Calculated properties

[r2SCAN+rVV10] cubic Po [Pm-3m], (10-14)-oriented surface: work function Φ = 4.3 eV
[PBE] cubic BaLa3 [Pm-3m], (111)-oriented surface: work function Φ = 2.9 eV
[PBE] tetragonal BaNi2Ge2 [I4/mmm], (103)-oriented surface, non-spin-polarized: work function Φ = 3.2 eV
[PBE] orthorhombic YAsTe [Cmcm], (010)-oriented surface: work function Φ = 5.7 eV
[PBE] tetragonal Ba3Mg4Si4 [I4/mmm], (001)-oriented surface: work function Φ = 1.7 eV
[PBE] rhombohedral La2PTe [R-3m], (10-17)-oriented surface: work function Φ = 3.2 eV
[PBE] hexagonal close-packed Y, (10-11)-oriented surface: work function Φ = 3.1 eV; vs measured: Y (hcp, P63/mmc): work function = 3.1 eV (polycrystal)
[r2SCAN+rVV10] PtB [P63/mmc], (10-11) surface: work function Φ = 5.4 eV
[r2SCAN] rhombohedral NaLa8H8S6 [R-3m], (0001)-oriented surface: work function Φ = 1.9 eV
[PBE] hexagonal Li2Pt [P6/mmm], (21-30)-oriented surface: work function Φ = 3.2 eV
[r2SCAN] Heusler LuPd2In, (110)-oriented surface: work function Φ = 3.9 eV
[r2SCAN+rVV10] ZrSi2 [Cmcm], (130) surface: work function Φ = 4.3 eV; vs measured: ZrSi2 (Cmcm): work function = 3.95 eV
[PBE] LiOs [P4/nmm], (001) surface: work function Φ = 2.7 eV
[r2SCAN] tetragonal LaMg2Si2 [P4/mmm], (111)-oriented surface: work function Φ = 3.8 eV
[PBE] tetragonal Ba4BiAs [P4/nmm], (101)-oriented surface: work function Φ = 2.1 eV
[r2SCAN] orthorhombic TbNiSi2 [Cmcm], (001)-oriented surface, non-spin-polarized: work function Φ = 4.1 eV
[PBE] LaYRu3Ir [P-3m1], (0001) surface: work function Φ = 2.5 eV
[PBE] ZrTe [P4/nmm], (001) surface: work function Φ = 3.6 eV
[r2SCAN] KAu3Sn3 [Pmmn], (100) surface: work function Φ = 3.9 eV
[r2SCAN+rVV10] Hf2ReCu [Fm-3m], (111) surface: work function Φ = 3.7 eV
[r2SCAN+rVV10] trigonal LiSnS2 [P-3m1], (10-10)-oriented surface: work function Φ = 5.0 eV
[PBE] hexagonal Th2Sn [P63/mmc], (10-12)-oriented surface: work function Φ = 3.4 eV
[PBE] CsCl-type LaTl [Pm-3m], (210) surface: work function Φ = 2.8 eV
[r2SCAN] BaNbS3 [P63/mmc], (11-20) surface: work function Φ = 4.2 eV
[r2SCAN] orthorhombic RuIr [Pmma], (100)-oriented surface: work function Φ = 5.4 eV
[r2SCAN] hexagonal LaPd2In [P63/mmc], (11-20)-oriented surface: work function Φ = 3.5 eV
[r2SCAN] OsPS [P21/c], (001) surface: work function Φ = 5.0 eV
[r2SCAN] tr3-CaSi2, (10-14)-oriented surface: work function Φ = 3.3 eV
[r2SCAN] hexagonal W2CS2 [P63/mmc], (0001)-oriented surface: work function Φ = 5.1 eV
[r2SCAN] tetragonal LaNiBC [P4/nmm], (111)-oriented surface, non-spin-polarized: work function Φ = 3.3 eV
[r2SCAN+rVV10] orthorhombic GaZrSe [Pnma], (103)-oriented surface: work function Φ = 4.2 eV
[r2SCAN] FeB-type YNi [Pnma], (001)-oriented surface, non-spin-polarized: work function Φ = 3.0 eV